compound & symmetry & theory & remark & B$_{0}$ [GPa] \\
\hline
GeGaSbSe & P3m1 & PET-OMAD-S+D3(BJ) (machine-learned potential) & doubtful: it relaxed to a cell whose proportions differ from the given one's by over 8% & 41 \\